PET-OMat-S (machine-learned potential) gives a neutral vacancy on the Ta sublattice (V<sub>Ta</sub>) (site 1 of 2) in YScTa<sub>2</sub>O<sub>8</sub> (P2) (24-atom cell, from the pure elements) an energy of formation of 17.34 eV.

SCAN predicts that Sb substituting for Te (Sb<sub>Te</sub>) (next to 1 Cd and 5 Pb) in Pb<sub>5</sub>CdSe<sub>3</sub>Te<sub>3</sub> (P1) (1 in 6) has a calculated widest DOS gap near the Fermi level E<sub>F</sub> of 0.615 eV and a calculated highest occupied to lowest unoccupied eigenvalue gap of 0.000 eV.

SCAN gives a neutral Cl vacancy in Sb3O4Cl (P2/c) (32-atom cell) a calculated widest DOS gap near the Fermi level E<sub>F</sub> of 1.792 eV and a calculated highest occupied to lowest unoccupied eigenvalue gap of 0.584 eV.

PET-OMat-S (machine-learned potential) predicts that a neutral Sr-on-Bi antisite defect (Sr<sub>Bi</sub>) in SrBi<sub>2</sub>O<sub>6</sub> (P-31m) (27-atom cell, from the pure elements) has an energy of formation of 2.07 eV.